First-principles data

| Formula | System | Method | Remark | Em of the substitutional Ge–Cu vacancy pair along [-101] [eV] | Em of the substitutional Ge–Cu vacancy pair along [1-21] [eV] |
|---|---|---|---|---|---|
| interface diffusion of Ge along the Cu(111)‖3C-SiC(111) coincidence interface (Si-terminated 3C-SiC) | 13:9 lattice match, 13.9° rotation, strains of -1.4% and -1.4% in SiC | r2SCAN | this method missed its lab check; an idealized interface | 0.96 | 0.96 |